DFT results

In2 Rh3 Tl4 in I4/mcm, #140 was studied in DFT (r2SCAN), where its magnetization M equals 0.0 Bohr magnetons per atom.

Within r2SCAN+rVV10, C3 I1 Li1 in P-3, #147 is found to have a magnetization M of 0.0 Bohr magnetons per atom.

Within r2SCAN+rVV10, Ca1 Cd1 Sb2 in Imm2, #44 is found to have a magnetization M of 0.0 Bohr magnetons per atom.

Within DFT (PBE), orthorhombic calcium stannate is found to have a magnetization M of 0.0 Bohr magnetons per atom.